[HSE06 on r2SCAN geometries] InGaZnO4 quenched into the amorphous state at 270 K ps⁻¹, In atom (bonded to 6 O; to 5 O without the defect; 3.20 Å from the defect) at an O vacancy holding two H (charge +2; as one H on metal and a hydroxyl; the missing O was bonded to 3 Zn; nearest metals Zn at 1.8 Å, Zn at 2.2 Å, Zn at 2.5 Å, Zn at 3.2 Å and In at 3.7 Å) (remark: such values missed their lab check, which had only other elements; a learned potential made the glass): ¹¹⁵In nuclear quadrupole coupling constant (C_Q) = -199 MHz
[HSE06 on r2SCAN geometries] amorphous multicomponent oxide with In, Ga and Zn cations in a mole ratio of 10:1:1, In atom (bonded to 6 O at 2.12 to 2.20 Å), non-defective cell, melt-quench realization 1 (remark: such values missed their lab check, which had only other elements; a learned potential made the glass): ¹¹⁵In nuclear quadrupole coupling constant (C_Q) = 117 MHz
[HSE06 on r2SCAN geometries] amorphous In-Ga oxide (In:Ga = 3:1), In atom (bonded to 4 O; to 5 O without the defect; 2.17 Å from the defect) at an O vacancy holding one H (charge -1; as H on metal; the missing O was bonded to 4 In; nearest metals Ga at 1.6 Å, In at 2.2 Å, In at 2.3 Å, In at 2.6 Å and In at 3.7 Å) (remark: such values missed their lab check, which had only other elements; a learned potential made the glass; it may ionize in a larger cell; metals trap two of the electrons, and in HSE06 such forms are almost never as stable as charge +1): ¹¹⁵In nuclear quadrupole coupling constant (C_Q) = 345 MHz
[LAK on r2SCAN geometries] amorphous In-Ga-Zn oxide (In:Ga:Zn = 2:1:2), In atom (bonded to 6 O; 3.58 Å from the defect) at an O vacancy (charge 0; the missing O was bonded to 1 In, 1 Ga and 1 Zn; nearest metals Ga at 1.5 Å, Zn at 1.6 Å, In at 2.2 Å, Zn at 3.3 Å and Zn at 3.4 Å) (remark: such values missed their lab check, which had only other elements; a learned potential made the glass): ¹¹⁵In nuclear quadrupole coupling constant (C_Q) = -192 MHz
[r2SCAN] amorphous In-Zn mixed oxide with a molar In-to-Zn ratio of 1:2, In atom (bonded to 6 O at 2.13 to 2.34 Å), non-defective cell, melt-quench realization 1 (remark: such values missed their lab check, which had only other elements; a learned potential made the glass): ¹¹⁵In nuclear quadrupole coupling constant (C_Q) = -78 MHz, quadrupole asymmetry parameter η = 0.20
[HSE06 on r2SCAN geometries] amorphous In-Zn oxide (In:Zn = 5:1), In atom (bonded to 5 O; 2.92 Å from the defect) at interstitial H (charge +1; as a hydroxyl; nearest metals Zn at 2.6 Å, In at 2.7 Å, Zn at 2.8 Å, In at 2.9 Å and In at 3.2 Å) (remark: such values missed their lab check, which had only other elements; a learned potential made the glass): ¹¹⁵In nuclear quadrupole coupling constant (C_Q) = -144 MHz
[LAK on r2SCAN geometries] amorphous In-Ga-Zn oxide (In:Ga:Zn = 3:1:1), In atom (bonded to 5 O; to 6 O without the defect; 1.69 Å from the defect) at an O vacancy (charge 0; the missing O was bonded to 2 In and 1 Zn; nearest metals In at 1.7 Å, Zn at 1.8 Å, In at 1.9 Å, In at 3.3 Å and Zn at 3.3 Å) (remark: such values missed their lab check, which had only other elements; a learned potential made the glass; it may ionize in a larger cell; includes a lasting rearrangement of the glass): ¹¹⁵In nuclear quadrupole coupling constant (C_Q) = 242 MHz
[r2SCAN] amorphous multicomponent oxide with In, Ga and Zn cations in a mole ratio of 2:2:1, In atom (neighbours O at 2.09, 2.10 and 2.17 Å; H at 1.75 Å; nearest metal In at 3.42 Å; 1.75 Å from the defect) at interstitial H (charge -1; as H on metal; nearest metals In at 1.7 Å, In at 3.1 Å, In at 3.2 Å, Ga at 3.4 Å and Ga at 3.5 Å) (remark: such values missed their lab check, which had only other elements; a learned potential made the glass; usually not the lowest form at this charge; includes a lasting rearrangement of the glass): ¹¹⁵In nuclear quadrupole coupling constant (C_Q) = -331 MHz, quadrupole asymmetry parameter η = 0.82
[HSE06 on r2SCAN geometries] amorphous multicomponent oxide with In, Ga and Zn cations in a mole ratio of 3:1:2, In atom (bonded to 5 O; 3.72 Å from the defect) at an O vacancy holding one H (charge +1; as H on metal; the missing O was bonded to 3 In and 1 Zn; nearest metals Zn at 1.7 Å, In at 2.2 Å, In at 2.5 Å, In at 2.6 Å and In at 3.4 Å) (remark: such values missed their lab check, which had only other elements; a learned potential made the glass; includes a lasting rearrangement of the glass): ¹¹⁵In nuclear quadrupole coupling constant (C_Q) = -175 MHz
[LAK on r2SCAN geometries] amorphous In2O3, In atom (bonded to 6 O; 3.39 Å from the defect) at an O vacancy holding one H (charge -1; as H on metal; the missing O was bonded to 3 In; nearest metals In at 1.4 Å, In at 1.9 Å, In at 2.3 Å, In at 3.1 Å and In at 3.8 Å) (remark: such values missed their lab check, which had only other elements; a learned potential made the glass; metals trap two of the electrons, and in HSE06 such forms are almost never as stable as charge +1): ¹¹⁵In nuclear quadrupole coupling constant (C_Q) = 271 MHz
[r2SCAN] amorphous In-Zn oxide (In:Zn = 1:5), In atom (with a share of the trapped electrons; neighbours O at 2.20, 2.20, 2.25 and 2.46 Å; nearest metal Zn at 2.85 Å; 3.07 Å from the defect) at interstitial H (charge -1; as a hydroxyl; nearest metals Zn at 2.3 Å, Zn at 2.4 Å, Zn at 2.4 Å, Zn at 2.5 Å and In at 2.8 Å) (remark: such values missed their lab check, which had only other elements; a learned potential made the glass; it may ionize in a larger cell; metals trap two of the electrons, and in HSE06 such forms are almost never as stable as charge +1; the sign means little, as η is near 1): ¹¹⁵In nuclear quadrupole coupling constant (C_Q) = 141 MHz, quadrupole asymmetry parameter η = 0.88
[HSE06 on r2SCAN geometries] amorphous multicomponent oxide with In, Ga and Zn cations in a mole ratio of 2:1:3, In atom (neighbours O at 2.05, 2.12, 2.13, 2.17 and 2.22 Å; nearest metal Zn at 2.92 Å; 2.35 Å from the defect) at an O vacancy (charge +2; the missing O was bonded to 2 In and 1 Zn; nearest metals Zn at 2.1 Å, In at 2.2 Å, In at 2.3 Å, In at 3.3 Å and Zn at 3.5 Å) (remark: such values missed their lab check, which had only other elements; a learned potential made the glass): ¹¹⁵In nuclear quadrupole coupling constant (C_Q) = 359 MHz, quadrupole asymmetry parameter η = 0.56
[LAK on r2SCAN geometries] amorphous In-Ga-Zn oxide (In:Ga:Zn = 4:2:3), In atom (bonded to 5 O; 3.93 Å from the defect) at an O vacancy holding one H (charge -1; as H on metal; the missing O was bonded to 1 In, 1 Ga and 2 Zn; nearest metals Ga at 1.7 Å, Zn at 2.1 Å, In at 2.5 Å, Zn at 2.9 Å and Zn at 3.5 Å) (remark: such values missed their lab check, which had only other elements; a learned potential made the glass; it may ionize in a larger cell; metals trap two of the electrons, and in HSE06 such forms are almost never as stable as charge +1): ¹¹⁵In nuclear quadrupole coupling constant (C_Q) = 254 MHz
[LAK on r2SCAN geometries] amorphous multicomponent oxide with In, Ga and Zn cations in a mole ratio of 5:1:6, In atom (bonded to 6 O; to 5 O without the defect; 2.95 Å from the defect) at interstitial H (charge -1; as a hydroxyl; nearest metals Zn at 2.3 Å, In at 2.6 Å, In at 2.8 Å, Zn at 2.9 Å and In at 2.9 Å) (remark: such values missed their lab check, which had only other elements; a learned potential made the glass; it may ionize in a larger cell; metals trap two of the electrons, and in HSE06 such forms are almost never as stable as charge +1): ¹¹⁵In nuclear quadrupole coupling constant (C_Q) = -186 MHz
[LAK on r2SCAN geometries] amorphous In-Zn mixed oxide with a molar In-to-Zn ratio of 1:1, In atom (bonded to 6 O; 3.83 Å from the defect) at interstitial H (charge -1; as H on metal; nearest metals Zn at 1.6 Å, In at 1.9 Å, Zn at 2.4 Å, Zn at 2.7 Å and In at 2.8 Å) (remark: such values missed their lab check, which had only other elements; a learned potential made the glass; usually not the lowest form at this charge): ¹¹⁵In nuclear quadrupole coupling constant (C_Q) = -239 MHz
[r2SCAN with semicore states] amorphous multicomponent oxide with In, Ga and Zn cations in a mole ratio of 2:3:1, In atom (bonded to 6 O at 2.09 to 2.26 Å), non-defective cell, melt-quench realization 2 (remark: such values missed their lab check, which had only other elements; a learned potential made the glass): ¹¹⁵In nuclear quadrupole coupling constant (C_Q) = -53 MHz
[LAK on r2SCAN geometries] amorphous multicomponent oxide with In, Ga and Zn cations in a mole ratio of 2:1:1, In atom (bonded to 6 O at 2.14 to 2.28 Å), non-defective cell, melt-quench realization 3 (remark: such values missed their lab check, which had only other elements; a learned potential made the glass): ¹¹⁵In nuclear quadrupole coupling constant (C_Q) = 171 MHz
[HSE06 on r2SCAN geometries] amorphous In-Ga mixed oxide with a molar In-to-Ga ratio of 1:1, In atom (bonded to 5 O; 3.68 Å from the defect) at an O vacancy holding one H (charge -1; as H on metal; the missing O was bonded to 1 In and 2 Ga; nearest metals Ga at 1.9 Å, Ga at 2.1 Å, In at 2.2 Å, In at 3.5 Å and Ga at 3.7 Å) (remark: such values missed their lab check, which had only other elements; a learned potential made the glass; metals trap two of the electrons, and in HSE06 such forms are almost never as stable as charge +1): ¹¹⁵In nuclear quadrupole coupling constant (C_Q) = 308 MHz
[LAK on r2SCAN geometries] amorphous In-Zn oxide (In:Zn = 1:3), In atom (bonded to 5 O; to 6 O without the defect; 2.44 Å from the defect) at an O vacancy holding two H (charge +2; as one H on metal and a hydroxyl; the missing O was bonded to 1 In and 3 Zn; nearest metals Zn at 2.0 Å, Zn at 2.3 Å, Zn at 2.4 Å, In at 2.4 Å and Zn at 3.2 Å) (remark: such values missed their lab check, which had only other elements; a learned potential made the glass): ¹¹⁵In nuclear quadrupole coupling constant (C_Q) = 267 MHz
[HSE06 on r2SCAN geometries] amorphous multicomponent oxide with In, Ga and Zn cations in a mole ratio of 4:1:1, In atom (bonded to 6 O; 3.15 Å from the defect) at interstitial H (charge +1; as a hydroxyl; nearest metals In at 2.5 Å, In at 2.6 Å, In at 2.8 Å, Ga at 3.1 Å and In at 3.1 Å) (remark: such values missed their lab check, which had only other elements; a learned potential made the glass): ¹¹⁵In nuclear quadrupole coupling constant (C_Q) = -269 MHz
[r2SCAN] amorphous In-Ga mixed oxide with a molar In-to-Ga ratio of 1:2, In atom (bonded to 6 O at 2.09 to 2.41 Å), non-defective cell, melt-quench realization 2 (remark: such values missed their lab check, which had only other elements; a learned potential made the glass; the sign means little, as η is near 1): ¹¹⁵In nuclear quadrupole coupling constant (C_Q) = -157 MHz, quadrupole asymmetry parameter η = 0.98
[HSE06 on r2SCAN geometries] amorphous multicomponent oxide with In, Ga and Zn cations in a mole ratio of 1:1:4, In atom (bonded to 5 O; to 6 O without the defect; 3.31 Å from the defect) at interstitial H (charge -1; as H on metal; nearest metals Zn at 1.6 Å, Zn at 1.8 Å, In at 2.9 Å, Zn at 3.0 Å and In at 3.3 Å) (remark: such values missed their lab check, which had only other elements; a learned potential made the glass; usually not the lowest form at this charge): ¹¹⁵In nuclear quadrupole coupling constant (C_Q) = 263 MHz
[r2SCAN] amorphous multicomponent oxide with In, Ga and Zn cations in a mole ratio of 3:2:1, In atom (bonded to 5 O; to 6 O without the defect; 3.33 Å from the defect) at interstitial H (charge -1; as a hydroxyl; nearest metals Zn at 2.5 Å, Ga at 2.5 Å, In at 2.7 Å, In at 2.8 Å and Ga at 3.0 Å) (remark: such values missed their lab check, which had only other elements; a learned potential made the glass; metals trap two of the electrons, and in HSE06 such forms are almost never as stable as charge +1): ¹¹⁵In nuclear quadrupole coupling constant (C_Q) = 335 MHz, quadrupole asymmetry parameter η = 0.79